Computed values

Pb4ZnSSe4 (I4/m) by PET-MAD-S 1.6 (machine-learned potential) => ΔEf -0.6 eV/atom
Cd2SnS2Se (I4mm) by r²SCAN => computed E_gap 0.0 eV
In6N5As (P31m), -0.8% uniaxial strain along [11-20] by HSE06 => computed smallest valence-to-conduction band gap at the same k-point 0.333 eV
CuAgHgSnTe4 (I-4), +0.75% biaxial strain in the (001) plane by PBEsol => computed E_gap 0.0 eV
Ga2Fe (Fddd) by HSE06 => computed smallest valence-to-conduction band gap at the same k-point 1.137 eV
PdPtCo2 (Pmmm) by LDA => elastic Debye temperature θD 427.1 K
Pd2PtLi (P4/mmm) by PET-OMat-S (machine-learned potential) (remark: without LO-TO splitting) => ω_max(Γ) 362 cm^-1
Ge4Se3Te (Pm) by r²SCAN+rVV10 => ΔEf -0.2 eV/atom
SnNi3Pt4 (I4/mmm), no spin by LDA => computed E_gap 0.0 eV
Al3AuNi4 (P4/mmm) by r²SCAN => cell length a 3.924 Å, length of lattice vector c 6.376 Å, calculated density 8.673 g cm⁻³, mean NN distance 2.485 Å
MnP-type NiGe, -1% biaxial strain in the (001) plane by r²SCAN => electronic DOS in a window of about ±0.2 eV centered on the Fermi energy 0.286 states/eV per atom, mean in-plane stress (negative in compression) -2.748 GPa
wurtz-stannite HgCu2SiS4 by PBEsol => volume 19 Å³ per atom
GaRhMn (Pnma) by SevenNet-l3i5 (machine-learned potential) (remark: not the ground state) => volume 14 Å³ per atom
C22F14 (P21/c) by r²SCAN+rVV10 => electron effective mass 1.85 mₑ
AuCa2O2I (R-3m) by MACE-MPA-0 (machine-learned potential) => volume 22 Å³ per atom
HgRb2F6 (Fm-3m), on the lattice of Cs2HgF6 by LDA => computed E_gap 0.0 eV
GaNi6Mn (P-6m2) by PBEsol => volume 11 Å³ per atom
β-MoSi2 (P6222), -0.5% uniaxial strain along [11-20] by HSE06 => length of lattice vector c 6.561 Å, calculated density 6.417 g cm⁻³, mean NN distance 2.546 Å, min. Si–1NN distance 2.540 Å, distance from Si to its farthest first-shell neighbor 2.663 Å, avg. transverse strain εT 0.095 % [observed: unstrained MoSi2 (C40, hexagonal, P6222): density 6.29 g/cm³ (X-ray); unstrained MoSi2 (CrSi2 type, P6222): a = 4.605, c = 6.56 Å (low-temperature phase)]
AgZn2AlTe4 (I-42m) by PBEsol => reciprocal of the direction-averaged inverse hole effective mass 0.215 mₑ
BaOCl (C2/m) by r²SCAN => computed E_gap 2.7 eV
Lu4Sb2BiAs (R3m), R3m order with 30% unlike pairs by r²SCAN => volume 27 Å³ per atom
Ag7Co (I4/mmm) by EAM (force field) => K0 114 GPa
C14 Cr2Ti by r²SCAN+rVV10 => ΔEf 0.1 eV/atom
TaSi5C6 (P-4m2) by PBEsol => elastic constant C33 364.4 GPa, elastic constant C44 128.8 GPa, Voigt-Reuss-Hill Poisson ratio ν_VRH 0.262, longitudinal sound velocity vl (polycrystalline) 8.744 km/s, shear sound speed (polycrystalline) 4.969 km/s, elastic Debye temperature θD 740.1 K
Ta5C4N (R-3m) by LDA (remark: doubtful: it includes the strain energy of another functional's geometry) => ΔEf -0.8 eV/atom
FeMnNi2 (P4/mmm) by r²SCAN => electronic DOS in a window of about ±0.4 eV centered on the Fermi energy 0.745 states/eV per atom, spin polarization near the Fermi level -40.11 %, maximum atom-resolved spin moment 3.313 Bohr magnetons
V2La2C3 (C2/m), on the lattice of La2Cr2C3 by GAM => computed E_gap 0.0 eV
Mg5Ti3 (Pmmm) by PBEsol => ΔEf 0.2 eV/atom
RuCoNi2Al4 (Amm2) by PET-OMat-S (machine-learned potential) => K0 170 GPa
GaPt2Pu2 (P4/mbm) by PET-OMat-S (machine-learned potential) (remark: not the ground state) => ΔEf -0.8 eV/atom
C5H3BrOS (P21/c) by rVV10 => computed smallest valence-to-conduction band gap at the same k-point 2.550 eV
SiN2 (Pa-3), +2.4% uniaxial strain along [001] by GFN1-xTB (tight binding) => volume 8 Å³ per atom